DFT results

Within rev-vdW-DF2, Sr$_{2}$LaNbO$_{6}$ in C2/m is found to have a volume of 15.2 Å³/atom. vanadium monophosphide in I4$_{1}$md was studied in DFT-r2SCAN (remark: without LO-TO splitting), where its highest zone-center phonon equals 408 cm-1. Within DFT-r2SCAN, Sr2TiRuO6 in I4/m is found to have a lowest optical phonon at the zone centre (negative if imaginary) of 23.10 cm⁻¹. PdCu$_{6}$Ge in P$\bar{6}$m2 was studied in DFT-PBEsol, where its volume equals 12.2 Å³/atom. Within DFT-r2SCAN, Co$_{2}$Si$_{3}$ in P$\bar{3}$m1 is found to have a formation energy of -0.39 eV/atom. Within DFT-PBEsol, CsNaS in P6$_{3}$/mmc is found to have an elastic constant C33 of 25.03 GPa, an elastic constant C44 of 13.44 GPa, a Poisson's ratio (Hill average) of 0.247, a longitudinal speed of sound in a polycrystal of 3.405 km/s, a transverse speed of sound in a polycrystal of 1.973 km/s and an elastic Debye temperature of 206.9 K. Within BEEF-vdW, Y6Zn4GaSn in C2/m is found to have a volume of 23.7 Å³/atom. Within PET-OMAD-S (machine-learned potential), Ba$_{2}$HfPdO$_{6}$ in Fm$\bar{3}$m is found to have a shear modulus (Hill average) of 96.46 GPa, a Young's modulus (Hill average) of 241.3 GPa, an elastic constant C11 of 312.8 GPa, an elastic constant C12 of 85.66 GPa, an elastic constant C44 of 86.48 GPa and a Poisson's ratio (Hill average) of 0.251.